Simulation summary

According to mBEEF, tetragonal Ti2Ru8Zn3InGa2 (I4/mmm, tetragonal) has a calculated band gap of 0.00 eV.
According to PBEsol, tetragonal YPd5Al2 (I4/mmm, tetragonal) has a V/N of 15.4 Å³ per atom.
According to HSE06, ScGe2SbTe5 (P3m1) (at 3 GPa) has a calculated Eg (direct) of 0.454 eV and a direction-averaged hole mass mh (harmonic mean) of 0.072 m0.
At the PBEsol level, hexagonal NaBaAs (P-62m, hexagonal) shows a wavenumber of the lowest-lying optical phonon at the Brillouin zone centre (negative if imaginary) of 67.00 cm^-1.
According to r2SCAN+D3(BJ), monoclinic PdAgBr6 (C2/m, monoclinic) has a shortest Pd–neighbor distance in the first coordination shell of 2.492 Å and a longest Pd bond length in the first coordination shell of 2.510 Å.
According to r2SCAN+rVV10, NbTi2SSe5 (P3m1) has a V/N of 21.6 Å³ per atom.
At the OFR2 level, tetragonal Zr3MoCo2Cu2 (P4mm, tetragonal) (on the lattice of Ti3MoCo2Cu2) shows a density of states N(E) averaged over approximately EF ± 0.2 eV of 0.593 states/eV per atom.
According to HSE06, tetragonal Ge9C (I-4, tetragonal) has a calculated band gap of 1.17 eV.